Simulation summary

With r2SCAN, we obtain for neodymium orthoarsenate in P6₂22, No. 180 (remark: 4f moments left out) a net magnetic moment μ of 0.00 μB per atom.
Calculations on Ba₂Pd₃Tl in R-3m, No. 166 with r2SCAN yield a net magnetic moment μ of 0.00 μB per atom.
Calculations on Gd₂LuO₄I in Imm2, No. 44 with BEEF-vdW yield a net magnetic moment μ of 0.00 μB per atom.
With r2SCAN, we obtain for BaPaO₃ in Pm-3m, No. 221 a net magnetic moment μ of 0.00 μB per atom.
Calculations on CuScTe₂ in I-42d, No. 122 with r²SCAN+D4 yield a net magnetic moment μ of 0.00 μB per atom.
Calculations on Rb₂TaSbO₆ in Fm-3m, No. 225 with r2SCAN yield a net magnetic moment μ of 0.00 μB per atom.
With r2SCAN, we obtain for Pd₂PtSn₃ in P6₃/mcm, No. 193 a net magnetic moment μ of 0.00 μB per atom.
With PBE, we obtain for CsPt₂Ga in R-3m, No. 166 a net magnetic moment μ of 0.00 μB per atom.
Calculations on KCu₃Te₂ in C2/m, No. 12 with r2SCAN yield a net magnetic moment μ of 0.00 μB per atom.
Calculations on K₂Li₆Pd in R-3m, No. 166 with r²SCAN+rVV10 yield a net magnetic moment μ of 0.00 μB per atom.
With r2SCAN, we obtain for Pd₇InPo₂ in I4/mmm, No. 139 a net magnetic moment μ of 0.00 μB per atom.
Calculations on NaSrPO₄ in P3m1, No. 156 with r2SCAN yield a net magnetic moment μ of 0.00 μB per atom.
With PBE, we obtain for HgInAs2 in I-42d a net magnetic moment μ of 0.00 μB per atom.
With r²SCAN+rVV10, we obtain for ordered MgSe₀.₅S₀.₅ in P4/mmm, No. 123 a net magnetic moment μ of 0.00 μB per atom.
With r²SCAN+D4, we obtain for YBiO₃ in R-3, No. 148 a net magnetic moment μ of 0.00 μB per atom.
With vdW-DF3-opt2, we obtain for Ge₂OS in P-1, No. 2 a net magnetic moment μ of 0.00 μB per atom.
With r²SCAN+rVV10, we obtain for TiAsTe in Immm, No. 71 a net magnetic moment μ of 0.00 μB per atom.
Calculations on Pd₂CdPb in Fm-3m, No. 225 with r2SCAN yield a net magnetic moment μ of 0.00 μB per atom.
Calculations on europium hydride bromide in P4/nmm, No. 129 with r2SCAN yield a net magnetic moment μ of 2.33 μB per atom.
With r2SCAN, we obtain for TmPaO₄ in P4/mmm, No. 123 (remark: 4f moments left out) a net magnetic moment μ of 0.00 μB per atom.
With r2SCAN, we obtain for Ag₃NbS₄ in Pmn2₁, No. 31 a net magnetic moment μ of 0.00 μB per atom.
With r²SCAN+rVV10, we obtain for Cd₃(OH)₆·2H₂O in P2/m, No. 10 a net magnetic moment μ of 0.00 μB per atom.
Calculations on Zr₃Al in Pm-3m, No. 221 with r2SCAN yield a net magnetic moment μ of 0.00 μB per atom.
Calculations on lithium tellurate in P2₁/c, No. 14 with r2SCAN yield a net magnetic moment μ of 0.00 μB per atom.